compound; symmetry; functional; result
RuZnSn₄; I4/mcm, tetragonal; r2SCAN; D(E_F) with spin-orbit interaction 0.24 per eV per atom
Ca2Rh5SnSi2; P4/mbm; r2SCAN; D(E_F) with spin-orbit interaction 0.22 per eV per atom
Hf₂Zr₃Co₂; C2/m, monoclinic; r2SCAN; "D(E_F) with spin-orbit interaction 0.96 per eV per atom; E_coh (SOC) 5.59 eV/atom"
Pd₃Pt₃In₂; Pmmm, orthorhombic; r2SCAN; D(E_F) with spin-orbit interaction 0.72 per eV per atom
PtAg₂Zn; P4/mmm, tetragonal; r2SCAN; D(E_F) with spin-orbit interaction 0.24 per eV per atom
Rb₇Mn₁₂Sb₁₂; C2/m, monoclinic; r2SCAN+rVV10; D(E_F) with spin-orbit interaction 0.06 per eV per atom
HfZrFeRh; F-43m, cubic; r2SCAN; "D(E_F) with spin-orbit interaction 0.42 per eV per atom; E_coh (SOC) 5.85 eV/atom"
CuAu₃GaAl; P2₁/m, monoclinic; r2SCAN; D(E_F) with spin-orbit interaction 0.25 per eV per atom
HfFeRuGa; I-4m2, tetragonal; r2SCAN; D(E_F) with spin-orbit interaction 0.18 per eV per atom
TiV8W3; P3m1; r2SCAN; "D(E_F) with spin-orbit interaction 0.54 per eV per atom; E_coh (SOC) 5.41 eV/atom"
RbRhUSe₃; Cmcm, orthorhombic; r2SCAN+rVV10; D(E_F) with spin-orbit interaction 0.39 per eV per atom
ThRe₄Si₂; Pnnm, orthorhombic; r2SCAN; D(E_F) with spin-orbit interaction 0.38 per eV per atom
Ir3InB2; Pmma; r2SCAN; D(E_F) with spin-orbit interaction 0.31 per eV per atom
MnPt₄Zn₃; I4/mmm, tetragonal; r2SCAN; "D(E_F) with spin-orbit interaction 0.20 per eV per atom; E_coh (SOC) 4.16 eV/atom"
ThAsTe; P4/nmm; r2SCAN+rVV10; D(E_F) with spin-orbit interaction 0.20 per eV per atom
NbMnRuSn; F-43m, cubic; r2SCAN; D(E_F) with spin-orbit interaction 0.53 per eV per atom
IrPd₂Zn₄; I4/mmm, tetragonal; r2SCAN; D(E_F) with spin-orbit interaction 0.27 per eV per atom
Sr₅Pa₃O₁₂; P-62m, hexagonal; r2SCAN; D(E_F) with spin-orbit interaction 0.35 per eV per atom
Pt2ZnAl; P4/mmm; r2SCAN; "D(E_F) with spin-orbit interaction 0.21 per eV per atom; E_coh (SOC) 4.64 eV/atom"
Y₃Rh₉Sn₃P₂; P-62m, hexagonal; r2SCAN; D(E_F) with spin-orbit interaction 0.40 per eV per atom
Fr₂NaMgF₆; Fm-3m, cubic; r2SCAN; D(E_F) with spin-orbit interaction 1.11 per eV per atom
Zr6Sn2P; P-62m; r2SCAN; D(E_F) with spin-orbit interaction 0.32 per eV per atom
Ta6V3Fe3C2; Imm2; r2SCAN; "D(E_F) with spin-orbit interaction 0.57 per eV per atom; E_coh (SOC) 6.61 eV/atom"
Pd₇Pt₂In₃; Fmmm, orthorhombic; r2SCAN; D(E_F) with spin-orbit interaction 0.46 per eV per atom